Computed values

Compound, Symmetry, System, Method, Remark, Result
NbSbSe4, P-1, -, r2SCAN+rVV10, -, net moment 0.00 μB/atom
tetragonal Co1 H1 Pd2 Tl1, "P4/mmm, tetragonal", without spin polarization, r²SCAN, -, energy of formation 0.12 eV/atom
rhombohedral Cd2 In1 Na1 S4, "R32, rhombohedral", (11-23) slab, r2SCAN+rVV10, perhaps lowered by a distortion, surface energy 0.22 J/m2
BeAl2O4, Fd-3m, (100) surface, r²SCAN, -, surface energy 1.59 J/m2
triclinic Lu2 O5 Zr1, "P-1, triclinic", -, r²SCAN, -, density 8.27 g/cm³; energy above competing phases 52 meV/atom; cohesive energy 7.35 eV/atom
monoclinic As3 Sc1 Se6, "C2/m, monoclinic", -, r2SCAN+rVV10, -, volume 23.8 Å³/atom
tetragonal Co5 Ge5 Li1 Mo4, "I-4, tetragonal", -, r2SCAN+rVV10, -, volume 14.3 Å³/atom
monoclinic C9 Cr5 Na1 Se8, "C2/m, monoclinic", -, PBEsol, -, density 4.33 g/cm³; energy above competing phases 36 meV/atom; states at Fermi level 0.06 per eV per atom